{"formula": "In₂Al₂N₃P", "sg": "Cm, No. 8", "case": "+1.5% axial strain along [001] at fixed cross-section", "xc": "HSE03", "calculated energy gap [eV]": 0.30}